DFT results

LaPd3RhHg (R3m) / PBEsol+SOC / density of states within about 0.4 eV of the Fermi energy 0.804 states/eV per atom
(100)-oriented Zr₂Ti₄MoN₇ surface (No. 12), film 9.6 angstroms in thickness / GGA-PBEsol / average nearest-neighbor distance 2.043 angstrom / vertical distance between the film's topmost and bottommost nuclei 8.862 angstrom / smallest interatomic separation 1.959 angstrom
(101)-oriented MoCo₃Al₂ surface (No. 123), film 13.1 angstroms in thickness / r²SCAN / density of states within about 0.2 eV of the Fermi energy 0.543 states/eV per atom
Sn2Ge3Si3 (Amm2), neutral Sn vacancy, 32-atom cell, from the pure elements / TM (remark: doubtful: it includes the strain energy of another functional's geometry) / defect formation enthalpy ΔHf 2.02 eV
(0001)-oriented La₃Co₃Bi surface (No. 176), film 8.5 angstroms in thickness / GGA-PBEsol / electron work function 2.94 eV
(100)-oriented Ga₅NAs₄ surface (No. 44), film 3.8 angstroms in thickness / r²SCAN+SOC / electron affinity χ 3.57 eV
Ti5Pt5Ge2Si3 (Imm2), neutral Ti vacancy (site 1 of 3), 30-atom cell / r²SCAN / mean radial displacement of the defect's first coordination shell (positive outward) -0.067 angstrom / maximum host-atom displacement 0.091 angstrom
(010)-oriented Sr₃RuC₄ surface (No. 12), film 5.6 angstroms in thickness / GGA-PBEsol / electron work function 3.35 eV
TaWSSe₃ (No. 187), vanadium-for-Ta substitution, 1-in-6 replacement / HSE / density of states within about 0.4 eV of the Fermi energy 0.139 states/eV per atom / spin polarization P close to the Fermi level 0.84 % / net μ_spin per cell 0.414 μ_B / highest spin magnetic moment among all atomic sites 1.787 μ_B
Cu₂MoBr₆ (No. 148), two-dimensional crystal, 2L / DFT-LDA / density of states within about 0.2 eV of the Fermi energy 0.527 states/eV per atom / spin polarization P close to the Fermi level 99.54 % / highest spin magnetic moment among all atomic sites 1.664 μ_B
YHf11In16 (Cmmm) / r²SCAN / a-axis lattice constant 14.41 angstrom / unit-cell edge length b 14.60 angstrom / c-axis lattice parameter 6.251 angstrom
MgZnGe₂P₄ (No. 82) / GGA-PBEsol / Debye temperature (elastic) 396.5 K
LiRuO3 (Pnma), (001) surface, 10.0 Å film / BEEF-vdW / density of states within about 0.2 eV of the Fermi energy 0.500 states/eV per atom
Sr4Fe4O11 (Cmmm), F substituting for O (site 1 of 3), 1 in 22 / r²SCAN (remark: not the ground state) / a-axis lattice constant 7.645 angstrom / unit-cell edge length b 10.96 angstrom / c-axis lattice parameter 5.467 angstrom / avg. dopant–NN distance (2 neighbors) 2.163 angstrom / relative change in volume per atom -0.002 %
sellaite (MgF₂), (110)-oriented surface, film 13.1 angstroms in thickness / HSE / γ_surf 0.64 J m-2
Ti₅ZnGa₂ (No. 12), Al_Zn, 1-in-4 replacement / HSE / substitution energy E_sub -0.93 eV